Computed values

formula  space group  case  functional  average lateral strain [%]
α-CTa₂  -  +3% strain applied along the [0001] axis  DFT (PBEsol)  -0.636
Ruddlesden-Popper Ba₂O₄Sn  I4/mmm  -0.8% strain applied along the [001] axis  DFT (PBEsol)  0.239
TiSiC2  R3m  +1% uniaxial strain along [1-100]  DFT (PBEsol)  -0.236
tetragonal ordered Ga₀.₅Al₀.₅N  P4/mmm  +0.75% strain applied along the [110] axis  DFT (PBEsol)  -0.208
OZn  -  +1% strain applied along the [0001] axis  DFT (PBEsol)  -0.333
NaInO2  R-3m  -0.5% uniaxial strain along [0001]  DFT (PBEsol)  0.077
2H-CSi  P6₃mc  +2.4% strain applied along the [0001] axis  DFT (PBEsol)  -0.193
rhombohedral GeTe  -  -3% strain applied along the [1-100] axis  DFT (r2SCAN)  1.192
GeC  R-3m  -1.2% uniaxial strain along [0001]  DFT (PBEsol)  0.105
trigonal AgAlS₂  P3m1  +1.5% strain applied along the [0001] axis  DFT (PBEsol)  -0.443
T2-Al₂C₂Mg  P-3m1  +2% strain applied along the [11-20] axis  DFT (PBEsol)  -0.472
trigonal Be₂MgN₂  P-3m1  -1% strain applied along the [0001] axis  DFT (PBEsol)  0.140
rhombohedral Al₄C₃  -  +0.8% strain applied along the [0001] axis  DFT (PBEsol)  -0.095
rhombohedral BeS₂Zn  R3m  +1% strain applied along the [0001] axis  DFT (PBEsol)  -0.227
tetragonal GaN₃Sc₂  I4/mmm  -1.5% strain applied along the [001] axis  DFT (PBEsol)  0.443
trigonal AlBNP  P3m1  -0.5% strain applied along the [11-20] axis  DFT (PBEsol)  0.083